First-principles data

Formula, Case, Method, Remark, Result
unsupported (-111) nanosheet comprising 6 cationic layers of m-Hf0.5Zr0.5O2 (P21/c), "Hf/Zr alternating planes, non-passivated, 1 Be_Hf and 1 V_O in each 44 Å² cell, dopants placed in the second cation layer", one-shot HSE06 on r2SCAN+rVV10 orbitals and geometries, not checked against measurements; includes a move of the O vacancy to the surface, "doping energy per Be atom, wurtzite BeO source and m-HfO2 sink 2.498 eV per Be"
"freestanding (100)-oriented ZrO2 thin film 6 cation layers thick, cut from the ferroelectric orthorhombic Pca2_1 phase", "polar axis [001], bare (1×2) slab, 1 Be on Zr sites and 1 oxygen vacancy per 51 Å², dopants in the topmost cation layer", LDA on r2SCAN+rVV10 geometries, not checked against measurements, "doping energy per Be atom, wurtzite BeO source and m-ZrO2 sink 0.260 eV per Be; ΔE_vac(doped) − ΔE_vac(undoped) with ΔE_vac taken as dopant-side face minus far face 0.06 eV"